First-principles data

Within r2SCAN+rVV10, the (20-1) face of Ta5W in C2/m, monoclinic is found to have a surface energy of 3.1 J/m².

Ta4SeS in P4mm was studied in r2SCAN+D4, where its formation energy equals -0.6 eV per atom.

In2S5 in C2/m was studied in r2SCAN+rVV10, where its formation energy equals -0.3 eV per atom.

Ba2ZnWO6 in Fm-3m was studied in r2SCAN+U, where its calculated band gap equals 3.5 eV.

B1 hafnium mononitride was studied in r²SCAN, where its formation energy equals -1.9 eV per atom. When HfN (Fm-3m) is measured, the formation enthalpy is -88.24 kcal/mol (cubic).

Nb2BC in Cmcm, orthorhombic was studied in r²SCAN, where its width of the hyperbolic range of photon energy equals 0.00 eV, its chroma C* equals 2, its lightness L* equals 76.4, its redness a* equals -1, its yellowness b* equals -1 and its least plasma energy over polarisations equals 4.55 eV.

BaAg3Al2 in Cmcm, orthorhombic was studied in r2SCAN+rVV10, where its bulk modulus equals 64 GPa.

La3Al5O12 in Ia-3d was studied in a photodiode's simulation (drift-diffusion, with HSE06's gap and AMSET on r2SCAN's bands), where its photodiode bandwidth equals 2.04 GHz, its bandwidth-efficiency product equals 2.04 GHz, its saturation current density equals 290.6 A/cm² and its quantum efficiency at 193 nm equals 100 %.

Within the Bethe-Salpeter equation for an X-ray absorption spectrum (on r2SCAN's bands), NaSrDyWO6 in F-43m, cubic is found to have a cross-section at the first peak of the O K edge by the Bethe-Salpeter equation of 1.35 Mb.

Within derived from HSE06, and from the Bethe-Salpeter equation (on r2SCAN's bands, from G0W0's gap), with any spin-orbit correction, calcium gallate in P2_1, monoclinic (gap: G0W0) is found to have a photon energy of the first bright exciton, with its try's spin-orbit shift of 5.23 eV.

Within the Boltzmann equation for a metal (on r2SCAN's electron-phonon coupling, with PBEsol's spin-orbit correction), Zr6OsSb2 in P-62m, hexagonal is found to have a mean free path of electrons at 300 K in r2SCAN, with any correction for spin-orbit coupling of 1.4 nm, a phonon-limited resistivity at 300 K in r2SCAN, with any correction for spin-orbit coupling of 166.98 μΩ cm, a resistivity at 300 K of a square wire 8 nm wide in r2SCAN, with any correction for spin-orbit coupling of 87.4 μΩ cm, a Drude lifetime of the electrons at 300 K in r2SCAN, with any correction for spin-orbit coupling of 3.6 fs, a ratio of the highest to the lowest resistivity by direction of 4.13 and a phonon-limited resistivity at 300 K along the best direction of 82.61 μΩ cm.

Within HSE06, In3AsP2 in Cc, monoclinic is found to have a calculated band gap of 1.0 eV.

Nb4Co4Si7 in I4/mmm, tetragonal was studied in r2SCAN, for the best-conducting or the mean polarisation (remark: above a zero of ε1 at 0.92 eV that is too damped to count), where its energy of the lowest plasmon for the best-conducting or the mean polarisation equals 22.17 eV.

Within r²SCAN, the (110) face of ZrMn4Ga4Al4 in I4/mmm, tetragonal is found to have a work function of 4.2 eV.

Within r2SCAN with independent particles and HSEsol's gap, Tl2CdSnTe4 in I-42m, tetragonal (gap: own, wavelength: 589, thickness: 500) is found to have a spread of the onset of absorption between polarisations of 0.34 eV, an absorption coefficient at 589 nm of 17.79 per μm, a limiting solar efficiency of a film 500 nm thick of 12.1 % and an electronic permittivity by independent particles of 11.92.

Within r²SCAN, the (100) face of zinc blende GeSi (remark: may be polar) is found to have a surface energy of 1.3 J/m².